DFT results

(001)-oriented hafnium titanate surface [#4], 15.1 Å film by DFT-PBEsol -> VBM depth below vacuum 4.44 eV